With rev-vdW-DF2, we obtain for the reaction Ir(MeCp)(cod)* → Ir(cod)* + (MeCp)* on Ir(211) precovered with 1.1 (MeCp) per nm² (1.82 nm² cell, cod: 1,5-cyclooctadiene) an Ir–C distance in the transition state, breaking bond of 2.61 angstrom, a TS imaginary mode frequency with a frozen slab (absolute value) of 89 cm⁻¹, a total net Bader charge of the adsorbed species in the TS geometry of -0.34 e and a ZPE(TS) − ZPE(reactant state) of -0.07 eV.